First-principles data

cobalt monoselenide, As replacing Se (AsSe) in a sheet, sublattice concentration 1/18 / DFT-HSE06 (remark: doubtful: the cells may differ in a second way, such as a distortion that only some of them made, so their differences needn't come from the stated change) / substitution energy: 0.28 eV
Hf3Zr2S9Te, sheet / HLE17 (remark: doubtful) / ionization potential: 6.56 eV
Hf4Zr4Ir4Co3Ni (P-43m) / DFT-r2SCAN (remark: not the ground state) / density of states within about 0.4 eV of the Fermi level: 0.605 states/eV per atom / spin polarisation near the Fermi level: 17.41 % / largest spin moment on one atom: 1.717 μB / energy of mixing from HfZrIrCo and HfZrIrNi in the F-43m structure: 2.668 meV/atom
La2O7ScTa (Imma, orthorhombic), Cd replacing Sc (CdSc), sublattice concentration 1/4 / DD-r2SCANH / calculated widest gap near the Fermi level: 3.922 eV / calculated gap between filled and empty levels: 1.387 eV / net spin moment of the cell: 1 μB / largest spin moment on one atom: 0.324 μB